Calculated properties

GaAl5P6 (P3m1) was studied in PBE, where its hole effective mass (harmonic mean over directions) equals 0.335 m_e.

Within PBE, Ba2SrTi3O9 (Amm2, orthorhombic) (-1.5% biaxial strain in (001), no Poisson relaxation) is found to have a hole effective mass (harmonic mean over directions) of 1.109 m_e.

Within PBE, Zn3As2O8 (C2/c, monoclinic) (at the lattice parameters of Zn3P2O8) (remark: doubtful) is found to have a hole effective mass (harmonic mean over directions) of 8.989 m_e.

ordered Mg0.4Zn0.6O (Imm2, orthorhombic) ((010) in-plane biaxial strain of -1.5%) was studied in PBEsol, where its hole effective mass (harmonic mean over directions) equals 1.238 m_e, its strain energy Es equals 3.812 meV atom⁻¹ and its mean in-plane stress σ∥ (positive = tensile) equals -3.235 GPa.

Within PBEsol, YNbO4 (Cmmm) is found to have a hole effective mass (harmonic mean over directions) of 2.228 m_e, a Hill-averaged shear modulus GH of 77.60 GPa, a Young's modulus (Voigt–Reuss–Hill average) of 203.8 GPa, a Hill-averaged Poisson ratio of 0.313 and an aggregate compressional wave velocity VP of 7.408 km s⁻¹.

Within PBE, HfGeO4 (P2/c, monoclinic) (remark: doubtful) is found to have a hole effective mass (harmonic mean over directions) of 2.509 m_e.

Within PBE+D3, Cu2AlGaS4 (I-4) (-3% biaxial strain in the (001) plane) is found to have a hole effective mass (harmonic mean over directions) of 0.508 m_e.

Within PBEsol, SiO2 (P6222, hexagonal) (+2.4% biaxial strain in (10-10), no Poisson relaxation) (remark: doubtful) is found to have a hole effective mass (harmonic mean over directions) of 2.745 m_e.

A sheet of BiSBr was studied in PBE, where its hole effective mass (harmonic mean over directions) equals 0.826 m_e.

Within PBEsol, ZrHfSiO6 (P2, monoclinic) (+4.5% strain applied along the [010] axis) (remark: doubtful) is found to have a hole effective mass (harmonic mean over directions) of 2.323 m_e.

Within PBE, PbSi5N8 (R-3m, rhombohedral) (remark: doubtful) is found to have a hole effective mass (harmonic mean over directions) of 1.010 m_e.

Within PBE+D3(BJ), B1 KCl is found to have a hole effective mass (harmonic mean over directions) of 1.646 m_e.

NaCdBO3 (C2/c, monoclinic) was studied in PBEsol+D3(BJ), where its hole effective mass (harmonic mean over directions) equals 1.569 m_e.

Within r2SCAN, LiGaC (F-43m) is found to have a hole effective mass (harmonic mean over directions) of 0.277 m_e.

Within PBEsol, Ga3PAs2 (Cc, monoclinic) ((010) in-plane biaxial strain of +0.75%) is found to have a hole effective mass (harmonic mean over directions) of 0.120 m_e, a strain energy Es of 1.090 meV atom⁻¹ and a mean in-plane stress σ∥ (positive = tensile) of 1.190 GPa.

Ag3PS4 (Pmn21, orthorhombic) ((001) in-plane biaxial strain of +2.4%) was studied in r2SCAN, where its hole effective mass (harmonic mean over directions) equals 1.229 m_e, its strain energy Es equals 6.031 meV atom⁻¹ and its mean in-plane stress σ∥ (positive = tensile) equals 1.975 GPa.

Mg2HgPAs (P3m1, trigonal) was studied in mBJ, where its hole effective mass (harmonic mean over directions) equals 0.269 m_e.

Within PBEsol, SrZn2P2 (P-3m1, trigonal) (applied [11-20]–[0001] shear of +3%) is found to have a hole effective mass (harmonic mean over directions) of 0.217 m_e, a strain energy Es of 1.980 meV atom⁻¹ and a shear stress component of 1.077 GPa.

Within PBE, Mg5Zn3S8 (R3m) (at 5 GPa) is found to have a hole effective mass (harmonic mean over directions) of 0.904 m_e.

Within r2SCAN, NaAuRe2O8 (I-4) (at 3 GPa) (remark: doubtful) is found to have a hole effective mass (harmonic mean over directions) of 4.389 m_e.

Within PBE+D3(BJ), BeBrCl (Ima2, orthorhombic) (+1% strain applied along the [001] axis) (remark: doubtful) is found to have a hole effective mass (harmonic mean over directions) of 3.247 m_e.

A sheet of MoSe2 (+1.5% biaxial strain in its plane) was studied in GFN1-xTB (tight binding), where its hole effective mass (harmonic mean over directions) equals 1.742 m_e, its strain energy Es equals 4.243 meV atom⁻¹ and its average in-plane stress (tensile positive) equals 1.351 N/m.

Within WC, LiBaTiNbO6 (F-43m, cubic) (remark: doubtful) is found to have a hole effective mass (harmonic mean over directions) of 1.429 m_e.

Within GFN1-xTB (tight binding), ordered WS0.25Se1.75 (P3m1, trigonal) (-2% strain applied along the [11-20] axis) (remark: doubtful) is found to have a hole effective mass (harmonic mean over directions) of 0.988 m_e.